compound & symmetry & theory & formation energy [eV/atom] \\
\hline
Ti₂ZnN & Cmcm, orthorhombic & revTPSS & -1.12 \\
Rb3Mo10N15 & Amm2 & r²SCAN & -0.52 \\
K₂SrO₂ & Pbcn, orthorhombic & HSE & -1.62 \\
LaReO₄F₂ & P2₁/c, monoclinic & r²SCAN+rVV10 & -2.93 \\
PbZnAlF7 & C2/c & r²SCAN & -3.09 \\
ScHf₂Ti₆N₉ & R-3, rhombohedral & r²SCAN & -1.95 \\
PbTiSnO₆ & Pca2₁, orthorhombic & r²SCAN+rVV10 & -2.11 \\
Rb₁₅Ag₈Tb₈CuCl₄₈ & R3m, rhombohedral & r²SCAN & -2.06 \\